Calculated properties

Compound  Symmetry  Functional  Result
Rh6ScGe4  P-6m2, no. 187  r²SCAN  mean Bader basin volume (Sc) 11.7 Å³; mean Bader basin volume (Rh) 16.8 Å³; mean Bader basin volume (Ge) 13.3 Å³
Ni4Cr  I4/m, no. 87  r²SCAN  mean Bader basin volume (Cr) 9.6 Å³; mean Bader basin volume (Ni) 11.1 Å³
Pd2MgCa  P4/mmm, no. 123  r²SCAN  mean Bader basin volume (Ca) 12.1 Å³; mean Bader basin volume (Mg) 6.4 Å³; mean Bader basin volume (Pd) 27.6 Å³
Pt3Co  Pmmm, no. 47  r²SCAN  mean Bader basin volume (Co) 10.1 Å³; mean Bader basin volume (Pt) 15.9 Å³
C21H15FO2  P21, no. 4  r2SCAN+rVV10  mean Bader basin volume (C) 10.5 Å³; mean Bader basin volume (H) 6.5 Å³; mean Bader basin volume (O) 14.5 Å³; mean Bader basin volume (F) 15.7 Å³
RuCaAs2  P4/nmm, no. 129  r²SCAN  mean Bader basin volume (Ca) 13.7 Å³; mean Bader basin volume (Ru) 17.7 Å³; mean Bader basin volume (As) 25.1 Å³
La(HCO2)3  R3m, no. 160  r²SCAN  mean Bader basin volume (La) 18.1 Å³; mean Bader basin volume (H) 5.0 Å³; mean Bader basin volume (C) 6.0 Å³; mean Bader basin volume (O) 14.6 Å³
W3Mo2Cr  Cmmm  r²SCAN  mean Bader basin volume (W) 16.6 Å³; mean Bader basin volume (Mo) 14.8 Å³; mean Bader basin volume (Cr) 11.2 Å³